Computed values

compound & symmetry & method & remark & result \\
\hline
Mn$_2$Cu$_3$ & I4/mmm & BEEF-vdW & not the ground state & mean density of states in a window of roughly ±0.2 eV centred on E$_F$ 0.562 states/eV per atom; spin polarisation of the electronic states near the Fermi level -39.73 %; maximum atom-resolved spin moment 3.633 μ_B \\
ordered Hg$_{0.6}$Cd$_{0.4}$Te & R-3m & DFT (LDA) & doubtful & mean density of states in a window of roughly ±0.2 eV centred on E$_F$ 0.500 states/eV per atom \\
Li$_7$Sn & P-1 & DFT-r2SCAN & - & mean density of states in a window of roughly ±0.2 eV centred on E$_F$ 0.281 states/eV per atom; Hill shear modulus 10.06 GPa; Hill Young's modulus E$_H$ 25.84 GPa; Poisson's ratio from the Hill-averaged bulk and shear moduli 0.283; polycrystalline P-wave velocity 4.265 km s⁻¹; shear sound speed (polycrystalline) 2.345 km s⁻¹ \\
FeTi$_2$Si$_2$ & Immm & MS0 & - & mean density of states in a window of roughly ±0.2 eV centred on E$_F$ 0.698 states/eV per atom \\
Ru$_2$NiSi$_2$ & P3m1 & DFT-PBEsol & - & mean density of states in a window of roughly ±0.2 eV centred on E$_F$ 0.858 states/eV per atom \\
Al4Pt2CoTa & P4/mmm & DFT (LDA) & - & mean density of states in a window of roughly ±0.2 eV centred on E$_F$ 0.527 states/eV per atom; spin polarisation of the electronic states near the Fermi level -4.97 %; maximum atom-resolved spin moment 0.342 μ_B \\
B2 TiRu & Pm-3m & DFT-r2SCAN & - & mean density of states in a window of roughly ±0.2 eV centred on E$_F$ 0.222 states/eV per atom; ⟨v$_F$⟩ 7.456 10⁵ m/s; Hill shear modulus 118.6 GPa; Hill Young's modulus E$_H$ 303.8 GPa; C11 456.0 GPa; C12 117.5 GPa \\
BaSrMg2Zn2N4 & Amm2 & DFT-r2SCAN & - & mean density of states in a window of roughly ±0.2 eV centred on E$_F$ 0.091 states/eV per atom \\